compound; symmetry; system; theory; remark; result
ZrAl2; P6/mmm, hexagonal; -; HSE; -; "near-Fermi-level density of states (DOS, window half-width ≈ 0.4 eV) 0.350 states/eV per atom; maximum phonon frequency at Γ (simulation cell) 414.4 1/cm"
Zr2Cu4SiGe3; Amm2, orthorhombic; -; GGA-PBEsol; doubtful: it relaxed to a cell whose proportions differ from the given one's by over 8%; "near-Fermi-level density of states (DOS, window half-width ≈ 0.4 eV) 0.298 states/eV per atom; VRH shear modulus G 50.06 GPa; E_Hill 134.5 GPa; maximum phonon frequency at Γ (simulation cell) 442.9 1/cm; ZrCu2Si2–ZrCu2Ge2 mixing energy (I4/mmm endmembers as reference) 1.910 meV/atom; Hill-averaged Poisson ratio 0.343"
TaNb5S6; P-31m, trigonal; +3% isotropic strain within the (0001) plane; DFT-LDA; -; "near-Fermi-level density of states (DOS, window half-width ≈ 0.4 eV) 0.617 states/eV per atom; average in-plane normal stress (+ tensile, − compressive) 8.710 GPa"
HfZrMoN3; P-6m2, hexagonal; -; r²SCAN+SOC; -; near-Fermi-level density of states (DOS, window half-width ≈ 0.4 eV) 0.527 states/eV per atom
AgAu3SnSb; Pmm2; -; TPSS; -; near-Fermi-level density of states (DOS, window half-width ≈ 0.4 eV) 0.324 states/eV per atom
La2YFeRu2Si6; C2; -; r²SCAN; -; "near-Fermi-level density of states (DOS, window half-width ≈ 0.4 eV) 0.603 states/eV per atom; maximum phonon frequency at Γ (simulation cell) 394.5 1/cm; La2YFe3Si6–La2YRu3Si6 mixing energy (C2/m endmembers as reference) -3.377 meV/atom"
YNi4Sn; Cmmm, orthorhombic; -; HSEsol; -; near-Fermi-level density of states (DOS, window half-width ≈ 0.4 eV) 0.485 states/eV per atom
HfNbSi2O7; C2, monoclinic; lattice fixed to that of HfVSi2O7; AM05; -; near-Fermi-level density of states (DOS, window half-width ≈ 0.4 eV) 0.414 states/eV per atom
Ga2Al4N3As3; Cm; +1.6% uniaxial strain along [100], other dimensions held; TM; -; near-Fermi-level density of states (DOS, window half-width ≈ 0.4 eV) 0.078 states/eV per atom
Sc2PdAu3; P4mm, tetragonal; -; DFT-LDA; -; near-Fermi-level density of states (DOS, window half-width ≈ 0.4 eV) 0.446 states/eV per atom
ZrTiPbO2; Cmcm, orthorhombic; -; TM; -; "near-Fermi-level density of states (DOS, window half-width ≈ 0.4 eV) 0.529 states/eV per atom; degree of spin polarisation around EF 39.74 %; highest spin moment of any atom 0.718 μB"
Hf2SnS4TeSe; Cm; -; vdW-DF-C09; -; near-Fermi-level density of states (DOS, window half-width ≈ 0.4 eV) 0.193 states/eV per atom
Pd3In; Immm, orthorhombic; -; AM05; -; near-Fermi-level density of states (DOS, window half-width ≈ 0.4 eV) 0.587 states/eV per atom
HfZr3W4N4; I4mm, tetragonal; -; r²SCAN+SOC; -; near-Fermi-level density of states (DOS, window half-width ≈ 0.4 eV) 0.390 states/eV per atom
MgNi2Sb; Immm, orthorhombic; -; BLYP; -; near-Fermi-level density of states (DOS, window half-width ≈ 0.4 eV) 0.567 states/eV per atom
Ir2SnGeTe8; P-1; -; GGA-PBEsol; -; "near-Fermi-level density of states (DOS, window half-width ≈ 0.4 eV) 0.434 states/eV per atom; VRH shear modulus G 23.60 GPa; E_Hill 61.82 GPa; maximum phonon frequency at Γ (simulation cell) 175.2 1/cm; IrSnTe4–IrGeTe4 mixing energy (C2/m endmembers as reference) 5.751 meV/atom; Hill-averaged Poisson ratio 0.310"
Ga5AlAs4N2; P3m1, trigonal; -; HLE17; -; near-Fermi-level density of states (DOS, window half-width ≈ 0.4 eV) 0.081 states/eV per atom
TiMoSi4C6; Pmm2, orthorhombic; -; DFT-LDA; -; near-Fermi-level density of states (DOS, window half-width ≈ 0.4 eV) 0.245 states/eV per atom
Nb2CuRh; C2/m, monoclinic; -; optB88-vdW; -; near-Fermi-level density of states (DOS, window half-width ≈ 0.4 eV) 0.794 states/eV per atom
NbMoV4; I-4m2, tetragonal; -; r²SCAN+SOC; -; "near-Fermi-level density of states (DOS, window half-width ≈ 0.4 eV) 0.771 states/eV per atom; NbV2–MoV2 mixing energy (Fd-3m endmembers as reference) -32.20 meV/atom"
TaNb2Au6Ga3; Cmmm, orthorhombic; -; vdW-DF-C09; -; near-Fermi-level density of states (DOS, window half-width ≈ 0.4 eV) 0.525 states/eV per atom
PtRhB2; F222, orthorhombic; -; r²SCAN+SOC; -; near-Fermi-level density of states (DOS, window half-width ≈ 0.4 eV) 0.459 states/eV per atom
BaSrAg2Ga6; Amm2, orthorhombic; -; HSE; -; "near-Fermi-level density of states (DOS, window half-width ≈ 0.4 eV) 0.326 states/eV per atom; VRH shear modulus G 26.72 GPa; E_Hill 68.26 GPa; maximum phonon frequency at Γ (simulation cell) 203.0 1/cm; Hill-averaged Poisson ratio 0.278; isotropic aggregate VP 3.701 km/s"
TiCo2Ge; I4/mmm, tetragonal; -; GGA-PBEsol; -; "near-Fermi-level density of states (DOS, window half-width ≈ 0.4 eV) 0.547 states/eV per atom; degree of spin polarisation around EF -4.48 %; highest spin moment of any atom 1.007 μB"
CaMgRh2N2; Fmmm, orthorhombic; -; GGA-PBEsol; -; near-Fermi-level density of states (DOS, window half-width ≈ 0.4 eV) 0.400 states/eV per atom
Mo4Cr; P-1, triclinic; -; r²SCAN; -; near-Fermi-level density of states (DOS, window half-width ≈ 0.4 eV) 0.665 states/eV per atom
SrRu2SiGe; I4mm, tetragonal; -; r²SCAN; -; "near-Fermi-level density of states (DOS, window half-width ≈ 0.4 eV) 0.407 states/eV per atom; maximum phonon frequency at Γ (simulation cell) 394.0 1/cm; SrRu2Ge2–SrRu2Si2 mixing energy (I4/mmm endmembers as reference) -3.970 meV/atom"
NbVSe5; C2, monoclinic; -; GGA-PBEsol; -; near-Fermi-level density of states (DOS, window half-width ≈ 0.4 eV) 0.595 states/eV per atom
ScPdSi; Pnma, orthorhombic; -; DFT-LDA; -; near-Fermi-level density of states (DOS, window half-width ≈ 0.4 eV) 0.646 states/eV per atom
Pd3Co2CuIn6; R-3, rhombohedral; -; r²SCAN; -; near-Fermi-level density of states (DOS, window half-width ≈ 0.4 eV) 0.554 states/eV per atom
La4HfZr3Ge4; C2/m, monoclinic; -; GGA-PBEsol; -; "near-Fermi-level density of states (DOS, window half-width ≈ 0.4 eV) 1.199 states/eV per atom; maximum phonon frequency at Γ (simulation cell) 214.9 1/cm; LaZrGe–LaHfGe mixing energy (I4/mmm endmembers as reference) 0.132 meV/atom"
Sc6Ag4AlIn; I4/mmm, tetragonal; lattice fixed to that of Sc6Cu4AlIn; GGA-PBEsol; -; near-Fermi-level density of states (DOS, window half-width ≈ 0.4 eV) 0.820 states/eV per atom